Computed values

PET-MAD-S 1.6 (machine-learned potential) predicts that BaMgCu2P2 [P-3m1] (+0.5% biaxial strain in the (11-20) plane) has a mean atomic volume of 18.7 A^3/atom. AM05 gives Sr4Ti3O10 [I4/mmm] (-0.8% biaxial strain in the (110) plane) a theoretical direct band gap of 2.108 eV. PBEsol predicts that Ga1 Si1 Sr1 Zn2 [I4mm] (+1.6% uniaxial strain along [100]) has a min. optical phonon freq. at Γ (imag. as negative) of 74.70 cm⁻¹. PBEsol gives Ag1 Ba4 Cu3 Mg4 [I4mm] a longitudinal wave speed cL in a polycrystal of 2.683 km/s, a polycrystalline transverse sound velocity of 1.430 km/s and a Debye temperature from elastic wave velocities of 155.4 K.